Compound; Case; Method; Remark; Result
otherwise H-covered Si(001)-2×1; reaction NH3(g) → NH2* + H* (dissociative adsorption) at neighbouring atoms of two dimers in one row (bare Si and bare Si), 2.36 nm² cell; transition-state theory on RPBE//r²SCAN+rVV10; r2SCAN+rVV10 missed its lab check on barriers; "log10 of the rate constant of crossing the barrier in s⁻¹ (from the adsorbed state, 400 °C) 10.6; log10 of the rate constant of crossing the barrier in s⁻¹ (from the adsorbed state, 600 °C) 11.1; log10 of the rate constant of crossing the barrier in s⁻¹ (from the adsorbed state, 800 °C) 11.4; log10 of the rate constant of crossing the barrier in s⁻¹ (from the adsorbed state, 1000 °C) 11.6"
otherwise H-covered Si0.5Ge0.5(001)-2×1, strained to the lattice of Si (−2.0%); reaction Si2H6(g) → SiH3* + SiH3* (dissociative adsorption) at the two atoms of one dimer (bare Ge and bare Ge), 2.36 nm² cell; transition-state theory on HSE06-D3(BJ)//r²SCAN+rVV10 with a ωB97M-V cluster correction; "r2SCAN+rVV10 missed its lab check on barriers; one random arrangement of the alloy"; "log10 of the rate constant of crossing the barrier in s⁻¹ (from the adsorbed state, 800 °C) 9.6; log10 of the rate constant of crossing the barrier in s⁻¹ (from the adsorbed state, 1000 °C) 9.9"
α-cristobalite SiO2(101) with 4.9 single Si-OH groups per nm²; "reaction O-HfCl3* + iPrOH → O-HfCl2(OiPr)* + HCl (co-reactant's ligand exchange; following O-H* + HfCl4 → O-HfCl3* + HCl; the grafted Hf is bonded to one O and one OH of the surface), cell cross-section 1.63 nm² parallel to the surface"; transition-state theory on HSE06-D3(BJ)//r²SCAN+rVV10; "r2SCAN+rVV10 missed its lab check on barriers; the products lie above the transition state"; log10 of the rate constant of crossing the barrier in s⁻¹ (from the adsorbed state, 400 °C) 6.5
a-HfO2 surface, F surface density 6.7 nm⁻²; ligand transfer F* + TiCl4 → Cl* + TiFCl3, which hands Cl to a top Hf atom (originally bonded to 5 F and 1 O), simulation cell with a 1.19 nm² cross-section parallel to the surface; transition-state theory on HSE06-D3(BJ)//r²SCAN+rVV10; "r2SCAN+rVV10 missed its lab check on barriers; a higher saddle may lie on the way; a lower path may exist; a more strongly bound state lies off this path; much of the barrier may be the way back from a partly reacted state; one patch of a glass that a learned potential made; the barrier may be largely the molecule's release from another site; the products lie above the transition state; the surface is metastable, as it has a lower form"; "log10 of the rate constant of crossing the barrier in s⁻¹ (from the adsorbed state, 150 °C) 2.5; log10 of the rate constant of crossing the barrier in s⁻¹ (from the adsorbed state, 250 °C) 4.6; log10 of the rate constant of crossing the barrier in s⁻¹ (from the adsorbed state, 350 °C) 6.0"
clean GaN(10-10) (ε∥ = −3.0%); "reaction NH3(g) → NH2* + H* (dissociative adsorption; NH2 goes to the Ga atom and H to the N atom) at two bonded surface atoms (bare Ga and bare N), cell cross-section 1.24 nm² parallel to the surface"; transition-state theory on HSE06-D3(BJ)//r²SCAN+rVV10; r2SCAN+rVV10 missed its lab check on barriers; "log10 of the rate constant of crossing the barrier in s⁻¹ (from the adsorbed state, 700 °C) 9.1; log10 of the rate constant of crossing the barrier in s⁻¹ (from the adsorbed state, 900 °C) 9.8; log10 of the rate constant of crossing the barrier in s⁻¹ (from the adsorbed state, 1100 °C) 10.4"
hydroxylated α-Al2O3(0001) with 15.3 bridging OH/nm²; "reaction O-H* + (O)2MoF4* → (O)3MoF3* + HF (later ligand exchange; following O-H* + MoF6 → O-MoF5* + HF and then O-H* + O-MoF5* → (O)2MoF4* + HF; the grafted Mo is bonded to two O and one OH of the surface), cell cross-section 1.37 nm² parallel to the surface"; transition-state theory on RPBE//r²SCAN+rVV10; "r2SCAN+rVV10 missed its lab check on barriers; the products lie above the transition state"; "log10 of the rate constant of crossing the barrier in s⁻¹ (100 °C) 6.2; log10 of the rate constant of crossing the barrier in s⁻¹ (200 °C) 7.6; log10 of the rate constant of crossing the barrier in s⁻¹ (300 °C) 8.6; log10 of the rate constant of crossing the barrier in s⁻¹ (400 °C) 9.2"
H-passivated Si(001)-(2×1) with −3.0% biaxial in-plane strain; "reaction C (second layer) + Si (top layer) → C (top layer) + Si (second layer) (direct exchange between the top two layers; the two bonded atoms swap places directly, with no adatom or vacancy to help), cell cross-section 2.22 nm² parallel to the surface"; transition-state theory on r²SCAN+rVV10; not checked against measurements; "log10 of the rate constant of crossing the barrier in s⁻¹ (400 °C) -10.9; log10 of the rate constant of crossing the barrier in s⁻¹ (600 °C) -5.2; log10 of the rate constant of crossing the barrier in s⁻¹ (800 °C) -1.7; log10 of the rate constant of crossing the barrier in s⁻¹ (1000 °C) 0.8"
otherwise clean Si(001)-2×1 with one As atom at the other end of the first atom's dimer; reaction H* + H* → H2(g) (recombinative desorption) at neighbouring atoms of two dimers in one row (Si-H and Si-H), cell cross-section 2.36 nm² parallel to the surface; transition-state theory on rev-vdW-DF2//r²SCAN+rVV10; "r2SCAN+rVV10 missed its lab check on barriers; a bare dimer is flat rather than buckled in some state"; "log10 of the rate constant of crossing the barrier in s⁻¹ (400 °C) -0.5; log10 of the rate constant of crossing the barrier in s⁻¹ (600 °C) 2.9; log10 of the rate constant of crossing the barrier in s⁻¹ (800 °C) 5.1; log10 of the rate constant of crossing the barrier in s⁻¹ (1000 °C) 6.5"
H-terminated Ge(100)-(2×1) with one H per dimer atom; reaction Ge-H* + Hf(NMe2)4 → Ge-Hf(NMe2)3* + HNMe2 (ligand exchange on a hydrogen-ended surface), cell cross-section 1.28 nm² parallel to the surface; transition-state theory on rev-vdW-DF2//r²SCAN+rVV10; not checked against measurements; "log10 of the rate constant of crossing the barrier in s⁻¹ (from the adsorbed state, 100 °C) 10.1; log10 of the rate constant of crossing the barrier in s⁻¹ (from the adsorbed state, 200 °C) 10.6; log10 of the rate constant of crossing the barrier in s⁻¹ (from the adsorbed state, 300 °C) 11.0; log10 of the rate constant of crossing the barrier in s⁻¹ (from the adsorbed state, 400 °C) 11.3"
W(110) with a terrace Cl coverage of 5.3 nm⁻²; etch step *WO2 + *Cl → WO2Cl(g) (the W is an adatom, and takes Cl from the terrace), simulation cell with a 1.13 nm² cross-section parallel to the surface; transition-state theory on rev-vdW-DF2//r²SCAN+rVV10; "not checked against measurements; the products lie above the transition state"; "log10 of the rate constant of crossing the barrier in s⁻¹ (25 °C) -0.4; log10 of the rate constant of crossing the barrier in s⁻¹ (250 °C) 5.4; log10 of the rate constant of crossing the barrier in s⁻¹ (600 °C) 8.4"
clean Si(001)-(2×1) with one Sb atom in the nearest equivalent top-layer site not bonded to the reaction site; reaction SiH2Cl2(g) → SiHCl2* + H* (dissociative adsorption) at the two atoms of one dimer (bare Si and bare Si), cell cross-section 2.36 nm² parallel to the surface; transition-state theory on HSE06-D3(BJ)//r²SCAN+rVV10; r2SCAN+rVV10 missed its lab check on barriers; "log10 of the rate constant of crossing the barrier in s⁻¹ (from the adsorbed state, 800 °C) 11.2; log10 of the rate constant of crossing the barrier in s⁻¹ (from the adsorbed state, 1000 °C) 11.4"
β-Si3N4(0001) with 6.0 NH2 and 6.0 NH per nm²; "reaction N-Hf(NEtMe)3* + NH3 → N-Hf(NH2)(NEtMe)2* + HNEtMe (co-reactant's ligand exchange; following N-H* + Hf(NEtMe)4 → N-Hf(NEtMe)3* + HNEtMe; the grafted Hf is bonded to one NH and one NH2 of the surface), 1.50 nm² cell"; transition-state theory on HSE06-D3(BJ)//r²SCAN+rVV10; r2SCAN+rVV10 missed its lab check on barriers; "log10 of the rate constant of crossing the barrier in s⁻¹ (from the adsorbed state, 300 °C) 5.3; log10 of the rate constant of crossing the barrier in s⁻¹ (from the adsorbed state, 400 °C) 6.5"